Computed values

crystal; symmetry; system; functional; remark; average DOS within approximately ±0.4 eV of the Fermi level [states/eV per atom]
Hf₃Nb₄C₂N₅; P1; phosphorus dopant on a nitrogen site (site 3 of 5), 1 in 10; r2SCAN meta-GGA; doubtful: the cells may differ in a second way, such as a distortion that only some of them made, so their differences needn't come from the stated change; 0.280
Mg2IrCuO6; R3; neutral Mg vacancy (site 1 of 2), 40-atom cell; rev-vdW-DF2; -; 0.582
RuCo2CuAl4; R-3m; neutral Co vacancy, 32-atom cell; DFT (PBEsol); -; 0.500
Cr6AlP; Pm-3; -; optB88-vdW+U; -; 0.680